First-principles data

(0001) face of beta-Si3N4 bearing 6.0 NH2 and 6.0 NH species per square nanometre, surface N atom (bonded to 2 H and Si, and to Hf of the adsorbate; 0.1 Å above the adsorbate-free surface's top heavy atom) beside the adsorbed product of the step N-Hf(NH2)2(NEtMe)* + NH3 → N-Hf(NH2)3* + HNEtMe (earlier: Hf(NEtMe)4 binds at N-H and loses NEtMe as HNEtMe, then NH3 replaces the grafted group's NEtMe with NH2, releasing HNEtMe (twice)), areal coverage of 0.67 per square nanometer | PBEsol ΔSCF on r2SCAN+rVV10 geometries (remark: its lab check passed, but had no case like this; the product may have lower forms) | N 1s core ionization energy (relative to the vacuum level of the surface with no adsorbate, calibrated using one experimental peak) 402.69 eV | ΔBE(N 1s) vs. the substrate peak 2.14 eV
α-cristobalite SiO2(101) with 4.9 Q³ silanols/nm², N atom (in C6H20HfLaN3O2; bonded to 2 C, Hf and La) of the adsorbed product of the step La-O-H* + Hf(NMe2)4 → La-O-Hf(NMe2)3* + HNMe2 (earlier: LaCp3 binds at O-H and loses Cp as CpH, then H2O replaces the grafted group's Cp with OH, releasing CpH (twice)), areal coverage of 0.61 per square nanometer | PBEsol ΔSCF on r2SCAN+rVV10 geometries (remark: its lab check passed, but had no case like this; the product may have lower forms) | N 1s core ionization energy (relative to the vacuum level of the surface with no adsorbate, calibrated using one experimental peak) 403.95 eV
bare, unpassivated (0001) surface of the α polymorph of Al2O3, N atom (bonded to 2 N, and to Al of the surface) of intact adsorbed benzotriazole, areal coverage of 0.73 per square nanometer | PBEsol ΔSCF on r2SCAN+rVV10 geometries (remark: its lab check passed, but had no case like this) | N 1s core ionization energy (relative to the vacuum level of the surface with no adsorbate, calibrated using one experimental peak) 406.39 eV